| crystal | space group | system | theory | remark | calculated electronic band gap [eV] |
|---|---|---|---|---|---|
| orthorhombic CuPt2Ta | Pmmn | - | DFT-r2SCAN | - | 0.00 |
| monoclinic In3S6Y | P21/m | start: r²SCAN | GW (G₀W₀@r2SCAN) | - | 2.18 |
| hexagonal N6Nb5 | P63/mcm | - | DFT-HSE06 | - | 0.00 |
| BiInO2 | Pnma | - | DFT-HSE06 | - | 0.00 |
| monoclinic Al7HfInLa7O24 | Cm | - | r2SCANh | - | 1.75 |
| cubic Ge6Mg4Rh7 | Im-3m | - | DFT-r2SCAN | - | 0.00 |
| Cs16PbHg7I8Br24 | Cm | - | HSEsol | - | 3.10 |
| tetragonal Ag2CdSiTe4 | I-4 | - | DD-RSH-CAM with spin-orbit coupling | - | 1.45 |
| Sc8VN6 | R-3 | - | r2SCAN+rVV10 | - | 0.00 |
| rhombohedral AgIrS2 | R-3m | - | DD-r2SCANH with spin-orbit coupling | - | 1.68 |
| zircon-type AsO4Tb | - | - | DFT-HSE06 | 4f levels left out | 6.13 |
| monoclinic Ag5BiO4 | P21/c | - | DFT-HSE06 | - | 2.59 |
| rhombohedral MgSeTeZn | R3m | start: r²SCAN | GW (G₀W₀@r2SCAN) | - | 3.08 |
| orthorhombic BrNZr | Pmmn | - | evGW0 | - | 3.33 |
| monoclinic AlB2BiO6 | C2 | - | DFT-HSE06 | - | 5.55 |
| tetragonal Cl40MgTl24Zn7 | I-4m2 | - | HSEsol | - | 4.00 |
| orthorhombic Ca25Mg7O32 | Fmmm | - | r2SCAN0 | - | 6.70 |
| trigonal CaO6SiTe | P312 | - | HSEsol | - | 5.74 |
| CeHf7O16 | P1 | - | DFT-HSE06 | - | 3.85 |
| monoclinic AgInS3Zn | Cm | - | DFT-HSE06 | - | 1.53 |
| triclinic Ag16Cd7MnO32Si8 | P1 | - | DFT-HSE06 | - | 1.19 |
| triclinic Ag2HgSe3SiTe | P1 | - | G0W0 with spin-orbit coupling | - | 1.62 |
| monoclinic HgTe3Zn2 | Cc | - | DFT-HSE06 | - | 1.33 |
| anti-rutile NTi2 | - | - | DFT-HSE06 | - | 0.00 |
| double perovskite Ba2MgO6W | - | - | DD-RSH-CAM with spin-orbit coupling | - | 5.51 |
| monoclinic Ag2HgSSe3Sn | Cm | - | HSE06+D3 | - | 0.61 |
| tetragonal Ga2MoO6 | P42/mnm | - | r2SCAN+rVV10 | - | 1.00 |
| La8Ti8Sb7AsO48 | P312 | - | DFT-HSE06 | - | 4.68 |
| rhombohedral Hg5SeTe4 | R3m | - | r2SCAN+rVV10 | - | 0.00 |
| monoclinic MgO4Te | P21/c | - | DFT-HSE06 | - | 3.30 |
| orthorhombic Na2O7W2 | Cmc21 | - | DFT-HSE06 | - | 3.68 |
| CaTi2SnO6 | Pmn21 | - | DFT-HSE06 | - | 2.18 |